First-principles data

| crystal | symmetry | system | method | remark | result |
|---|---|---|---|---|---|
| BiTeSe₃ | P2₁/m | holes | r2SCAN + SOC | The undoped crystal's own electrons and holes change the coefficient by 10 μV/K or more up to 10²¹ per cm³ at 300 K, up to 10²¹ at 600 K and up to 10²¹ at 900 K, and the second set's often at heavier doping and lower temperature too. Those values, of which some even have their sign reversed, hang on the overlap, and on giving electrons and holes the same relaxation time. r2SCAN can close a real gap. HSE06 gives these bands no gap | thermoelectric power (TEP) at 600 K with doping of 1e+18 per cubic centimetre -2 μV K⁻¹; thermoelectric power (TEP) at 600 K with doping of 1e+19 per cubic centimetre -2 μV K⁻¹; thermoelectric power (TEP) at 600 K with doping of 1e+20 per cubic centimetre -1 μV K⁻¹; thermoelectric power (TEP) at 600 K with doping of 1e+21 per cubic centimetre -1 μV K⁻¹ |
| La₄TiO₄Se₄ | C2/m | holes | r2SCAN + SOC | The undoped crystal's own electrons and holes change the coefficient by 10 μV/K or more up to 10¹⁸ per cm³ at 600 K and up to 10¹⁹ at 900 K, and the second set's often at heavier doping and lower temperature too. Those values, of which some even have their sign reversed, hang on the gap, and on giving electrons and holes the same relaxation time. r2SCAN usually makes a gap too narrow. HSE06 gives these bands a gap of 1.42 eV | thermoelectric power (TEP) at 600 K with doping of 1e+18 per cubic centimetre 603 μV K⁻¹; thermoelectric power (TEP) at 600 K with doping of 1e+19 per cubic centimetre 506 μV K⁻¹; thermoelectric power (TEP) at 600 K with doping of 1e+20 per cubic centimetre 310 μV K⁻¹; thermoelectric power (TEP) at 600 K with doping of 1e+21 per cubic centimetre 119 μV K⁻¹ |
| Na2PtF6 | P321 | electrons | r2SCAN + SOC | The electrons are so heavy that they may hop rather than move in bands, which the calculation assumes | thermoelectric power (TEP) at 600 K with doping of 1e+18 per cubic centimetre -880 μV K⁻¹; thermoelectric power (TEP) at 600 K with doping of 1e+19 per cubic centimetre -681 μV K⁻¹; thermoelectric power (TEP) at 600 K with doping of 1e+20 per cubic centimetre -482 μV K⁻¹; thermoelectric power (TEP) at 600 K with doping of 1e+21 per cubic centimetre -282 μV K⁻¹ |
| Sr₂PtTeO₆ | C2/m | electrons | HSE06 + SOC | - | thermoelectric power (TEP) at 600 K with doping of 1e+18 per cubic centimetre -677 μV K⁻¹; thermoelectric power (TEP) at 600 K with doping of 1e+19 per cubic centimetre -480 μV K⁻¹; thermoelectric power (TEP) at 600 K with doping of 1e+20 per cubic centimetre -297 μV K⁻¹; thermoelectric power (TEP) at 600 K with doping of 1e+21 per cubic centimetre -151 μV K⁻¹ |
| Ba₄Nb₂O₉ | P-3m1 | holes | r2SCAN + SOC | - | thermoelectric power (TEP) at 600 K with doping of 1e+18 per cubic centimetre 804 μV K⁻¹; thermoelectric power (TEP) at 600 K with doping of 1e+19 per cubic centimetre 606 μV K⁻¹; thermoelectric power (TEP) at 600 K with doping of 1e+20 per cubic centimetre 408 μV K⁻¹; thermoelectric power (TEP) at 600 K with doping of 1e+21 per cubic centimetre 219 μV K⁻¹ |
| In₂(C₂O₄)(SeO₃)₂·4H₂O | P-1 | holes | HSE06 + SOC | - | thermoelectric power (TEP) at 600 K with doping of 1e+18 per cubic centimetre 710 μV K⁻¹; thermoelectric power (TEP) at 600 K with doping of 1e+19 per cubic centimetre 512 μV K⁻¹; thermoelectric power (TEP) at 600 K with doping of 1e+20 per cubic centimetre 314 μV K⁻¹; thermoelectric power (TEP) at 600 K with doping of 1e+21 per cubic centimetre 123 μV K⁻¹ |
| Cu₂HgSnTe₂S₂ | Fmm2 | electrons | HSE06 + SOC | - | thermoelectric power (TEP) at 600 K with doping of 1e+18 per cubic centimetre -204 μV K⁻¹; thermoelectric power (TEP) at 600 K with doping of 1e+19 per cubic centimetre -210 μV K⁻¹; thermoelectric power (TEP) at 600 K with doping of 1e+20 per cubic centimetre -84 μV K⁻¹ |
| La2SiO5 | P21/c | holes | r2SCAN + SOC | The holes are so heavy that they may hop rather than move in bands, which the calculation assumes | thermoelectric power (TEP) at 600 K with doping of 1e+18 per cubic centimetre 840 μV K⁻¹; thermoelectric power (TEP) at 600 K with doping of 1e+19 per cubic centimetre 642 μV K⁻¹; thermoelectric power (TEP) at 600 K with doping of 1e+20 per cubic centimetre 443 μV K⁻¹; thermoelectric power (TEP) at 600 K with doping of 1e+21 per cubic centimetre 243 μV K⁻¹ |
| Ba₂HoSbO₆ | Fm-3m | electrons | r2SCAN + SOC | - | thermoelectric power (TEP) at 600 K with doping of 1e+18 per cubic centimetre -473 μV K⁻¹; thermoelectric power (TEP) at 600 K with doping of 1e+19 per cubic centimetre -279 μV K⁻¹; thermoelectric power (TEP) at 600 K with doping of 1e+20 per cubic centimetre -126 μV K⁻¹; thermoelectric power (TEP) at 600 K with doping of 1e+21 per cubic centimetre -71 μV K⁻¹ |
| NbSe2Cl2 | P-1 | holes | r2SCAN + SOC | The undoped crystal's own electrons and holes change the coefficient by 10 μV/K or more up to 10¹⁸ per cm³ at 900 K, and the second set's often at heavier doping and lower temperature too. Those values hang on the gap, and on giving electrons and holes the same relaxation time. r2SCAN usually makes a gap too narrow. HSE06 gives these bands a gap of 1.87 eV | thermoelectric power (TEP) at 600 K with doping of 1e+18 per cubic centimetre 727 μV K⁻¹; thermoelectric power (TEP) at 600 K with doping of 1e+19 per cubic centimetre 529 μV K⁻¹; thermoelectric power (TEP) at 600 K with doping of 1e+20 per cubic centimetre 331 μV K⁻¹; thermoelectric power (TEP) at 600 K with doping of 1e+21 per cubic centimetre 133 μV K⁻¹ |
| zinc oxysulfate | Cmcm | electrons | HSE06 + SOC | - | thermoelectric power (TEP) at 600 K with doping of 1e+18 per cubic centimetre -482 μV K⁻¹; thermoelectric power (TEP) at 600 K with doping of 1e+19 per cubic centimetre -287 μV K⁻¹; thermoelectric power (TEP) at 600 K with doping of 1e+20 per cubic centimetre -116 μV K⁻¹ |
| Ag3Cu3P2S8 | P1 | holes | r2SCAN + SOC | - | thermoelectric power (TEP) at 600 K with doping of 1e+18 per cubic centimetre 620 μV K⁻¹; thermoelectric power (TEP) at 600 K with doping of 1e+19 per cubic centimetre 423 μV K⁻¹; thermoelectric power (TEP) at 600 K with doping of 1e+20 per cubic centimetre 240 μV K⁻¹; thermoelectric power (TEP) at 600 K with doping of 1e+21 per cubic centimetre 114 μV K⁻¹ |
| SrBiBS₄ | C2/m | holes | HSE06 + SOC | - | thermoelectric power (TEP) at 600 K with doping of 1e+18 per cubic centimetre 585 μV K⁻¹; thermoelectric power (TEP) at 600 K with doping of 1e+19 per cubic centimetre 388 μV K⁻¹; thermoelectric power (TEP) at 600 K with doping of 1e+20 per cubic centimetre 202 μV K⁻¹; thermoelectric power (TEP) at 600 K with doping of 1e+21 per cubic centimetre 72 μV K⁻¹ |
| La₃Si₆N₁₁ | P4bm | holes | HSE06 + SOC | - | thermoelectric power (TEP) at 600 K with doping of 1e+18 per cubic centimetre 628 μV K⁻¹; thermoelectric power (TEP) at 600 K with doping of 1e+19 per cubic centimetre 431 μV K⁻¹; thermoelectric power (TEP) at 600 K with doping of 1e+20 per cubic centimetre 237 μV K⁻¹; thermoelectric power (TEP) at 600 K with doping of 1e+21 per cubic centimetre 72 μV K⁻¹ |
| Cu₂CdSiTe₂S₂ | C2 | electrons | r2SCAN + SOC | - | thermoelectric power (TEP) at 600 K with doping of 1e+18 per cubic centimetre -364 μV K⁻¹; thermoelectric power (TEP) at 600 K with doping of 1e+19 per cubic centimetre -189 μV K⁻¹; thermoelectric power (TEP) at 600 K with doping of 1e+20 per cubic centimetre -110 μV K⁻¹ |
| Li₂IrIn | F-43m | electrons | HSE06 + SOC | - | thermoelectric power (TEP) at 600 K with doping of 1e+18 per cubic centimetre -8 μV K⁻¹; thermoelectric power (TEP) at 600 K with doping of 1e+19 per cubic centimetre -8 μV K⁻¹; thermoelectric power (TEP) at 600 K with doping of 1e+20 per cubic centimetre -8 μV K⁻¹; thermoelectric power (TEP) at 600 K with doping of 1e+21 per cubic centimetre -7 μV K⁻¹ |